DFT results

With r2SCAN+rVV10, we obtain for O vacancy in the vicinity of the a-SiO2/a-Al2O3 interface (6.1 Å into the amorphous SiO2 from interface 1, total charge 0, reaction: among the atoms of Si-Si + a free H atom, a step that forms Si-H) (remark: one path at one site in one model; a more direct path may be much lower; may include a change elsewhere in the stack; not checked against measurements) an energy of the transition state relative to the neutral site alone and a free H atom of -0.12 eV.